First-principles data

With DFT (r2SCAN), we obtain for a Ge vacancy near the interface of HfO2 on Ge(001) (3.2 Å into the Ge from interface 1, the upper (001) face of Ge against HfO2, at a site bonded to 4 Ge) (remark: one site in one model; one charge is only metastable; includes a wider rearrangement of the stack; not converged with the cell's size; an unsure charge correction; the same calculation in HSE06 missed its lab check) a (+1/-1) charge transition level above the Ge VBM of 0.27 eV.
With TASK, we obtain for a regular near-interface Ge-Ge bond in a nitrided-GeO2/Ge(001) stack (0.1 Å from interface 2 in a-GeO2, coordinated by 3 Ge and 1 O) (remark: one site in one model; one charge is only metastable; the same calculation in HSE06 missed its lab check) a (0/-2) charge transition level above the Ge VBM of 1.08 eV.
With HISS, we obtain for interstitial H near the interface of Al2O3 on Ge(001) (0.3 Å into the Ge from interface 2, the lower (001) face of Ge against Al2O3, bonded to 1 O at charge +1, bonded to 1 O at charge -1) (remark: one site in one model; the H stays a proton, with its electrons on the stack's own atoms; its depth differs with its charge; the same calculation in HSE06 missed its lab check) a (+1/-1) charge transition level above the Ge VBM of 0.60 eV.